First-principles data

With r2SCAN+rVV10, we obtain for the etch step (*Si)2(*SiH)Si(OH) + HBr(g) → (*Si)2(*SiH)SiBr + H2O(g) (HBr replacing OH) on Si(100)-(2×1):H,OH in which every dimer carries one OH and one H and every OH sits on the same side of the row (periodic surface cell, 1.18 nm² in area) (remark: the saddle covers only a later part of the step) an interatomic Si-Br distance in the activated complex (bond made by the reaction) of 2.72 Å, an interatomic O-H distance in the activated complex (bond made by the reaction) of 0.98 Å, an interatomic Br-H distance in the activated complex (bond cleaved by the reaction) of 2.22 Å, an interatomic Si-O distance in the activated complex (bond cleaved by the reaction) of 2.00 Å and a lower bound on the barrier's imaginary frequency along the reaction coordinate at the transition state of 87 1/cm.
With r2SCAN+rVV10, we obtain for the etch step (*O)3SiF + HBr(g) → (*O)2SiBrF + *OH (HBr breaking the Si-O back bond) on hydroxylated (101) face of α-cristobalite (SiO₂) bearing 4.9 Q³ silanols per nm² (simulation box with 1.63 nm² in-plane area) a Si-Br distance at the transition state (a bond that the reaction forms) of 2.54 Å, a O-H distance at the transition state (a bond that the reaction forms) of 1.01 Å, a bromine–hydrogen separation in the transition state for the bond that breaks of 2.07 Å and a silicon–oxygen separation in the transition state for the bond that breaks of 1.82 Å.